DFT results

With r2SCAN, we obtain for interstitial Ar in Rh [Fm-3m] (most stable site, Ar next to 4 Rh) a vibrational energy ħω of Ar in the fixed host (lowest of three modes) of 46 meV, a vibrational energy ħω of Ar in the fixed host (middle of three modes) of 46 meV and a vibrational energy ħω of Ar in the fixed host (highest of three modes) of 46 meV.